Calculated properties

Crystal & Space group & System & Theory & Remark & Formation energy [eV] \\
\hline
ordered Mg$_{0.8}$Zn$_{0.2}$O & R$\bar{3}$m, rhombohedral & neutral oxygen-site vacancy ($\mathrm{V_{O}}$) (site 2 of 3), 40-atom simulation cell, with respect to the elemental phases & DFT-LDA & doubtful: it includes the strain energy of another functional's geometry & 7.45 \\